Calculated properties

Compound & Space group & Functional & Modulus of elasticity in shear [GPa] & E-modulus [GPa] \\
\hline
BiTlP$_{2}$S$_{6}$ & P2$_{1}$, no. 4 & r2SCAN+rVV10 & 13 & 34 \\
RuMgO$_{4}$ & Cmcm, no. 63 & DFT (r2SCAN) & 35 & 87 \\
Suzuki-type Li6MgBr8 & Fm-3m & r2SCAN+rVV10 & 18 & 44 \\
Sr2Pd3 & Cmce & DFT (r2SCAN) & 24 & 65 \\
AlNiNb & Imma, no. 74 & DFT (r2SCAN) & 121 & 299 \\
Ca2Mn2Ni15 & R-3m & DFT (r2SCAN) & 76 & 193 \\
L12 GaFe$_{3}$ & - & DFT (r2SCAN) & 62 & 166 \\
SnKSb & P6$_{3}$mc, no. 186 & r2SCAN+rVV10 & 16 & 40 \\